Calculated properties

At the GGA-PBEsol level, CoNiZrTiO6 (R3) shows a mean atomic volume of 10.5 Å³ per atom. At the SevenNet-l3i5 (machine-learned potential) level, W2MoC3 (Cm) shows a mean atomic volume of 10.6 Å³ per atom.